crystal & system & theory & remark & lg(k$_{des}$/s⁻¹) at T = 200 °C & lg(k$_{des}$/s⁻¹) at T = 300 °C & lg(k$_{des}$/s⁻¹) at T = 400 °C \\
\hline
Cu(dmap)2 adsorbed on Al-terminated θ-CuAl2(001) & dmap: 1-dimethylamino-2-propoxide & detailed balance with unit sticking on r2SCAN+rVV10//rev-vdW-DF2 & the same calculation in rev-vdW-DF2 missed its lab check on binding energies & -29.1 & -20.7 & -14.9 \\
adsorbed RuCl₄ on Ru(0001) & - & detailed balance with unit sticking on rev-vdW-DF2 & this method missed its lab check on binding energies & -46.6 & -35.3 & -27.4 \\
AlCpI2 adsorbed on Al/Rh-terminated RhAl(110) & - & detailed balance with unit sticking on r2SCAN+rVV10//rev-vdW-DF2 & the same calculation in rev-vdW-DF2 missed its lab check on binding energies; some starts fell apart, so it may be short-lived & -17.6 & -11.2 & -6.7 \\
SiH$_{2}$Cl$_{2}$(ads) on the mixed Si–Ti termination of C54-TiSi$_{2}$(131) (unit cell edges a < b < c) & - & detailed balance with unit sticking on r2SCAN+rVV10//rev-vdW-DF2 & the same calculation in rev-vdW-DF2 missed its lab check on binding energies; some starts fell apart, so it may be short-lived & -1.0 & 2.0 & 4.1 \\
NO/Mo(110) adsorption system & - & detailed balance with unit sticking on optB88-vdW//rev-vdW-DF2 & the same calculation in rev-vdW-DF2 missed its lab check on binding energies & -23.2 & -16.2 & -11.4 \\
Si$_{2}$H$_{6}$* on Si-terminated PtSi(011) (setting with b < a < c) & - & detailed balance with unit sticking on optB88-vdW//rev-vdW-DF2 & the same calculation in rev-vdW-DF2 missed its lab check on binding energies & 10.7 & 11.3 & 11.7 \\
CH3OH adsorbed on Al-terminated Al3Ta(110) & - & detailed balance with unit sticking on rev-vdW-DF2 & this method missed its lab check on binding energies & 8.9 & 10.1 & 10.9 \\
C$_{2}$H$_{2}$* on Si-terminated IrSi(011) (setting with b < a < c) & - & detailed balance with unit sticking on optB88-vdW//rev-vdW-DF2 & the same calculation in rev-vdW-DF2 missed its lab check on binding energies & -4.2 & -0.5 & 2.2 \\